DFT results

Within DFT-r2SCAN, GaZr (I41/amd) is found to have a theoretical density of 6.96 g/cm³, a decomposition energy (negative if stable) of -53 meV/atom, a cohesive energy per atom of 4.99 eV atom⁻¹ and a D(E_F) of 0.47 per eV per atom.
Sr2PbSi2 (Cmmm) was studied in DFT-r2SCAN, where its theoretical density equals 5.21 g/cm³, its decomposition energy (negative if stable) equals 19 meV/atom, its cohesive energy per atom equals 3.67 eV atom⁻¹ and its D(E_F) equals 0.31 per eV per atom.